Simulation summary

In experiments on Co (Fm-3m), the saturation moment per atom is 1.7 μB (close-packed cubic). face-centered cubic Co was studied in PW91, where its net magnetization equals 1.6 μB/atom.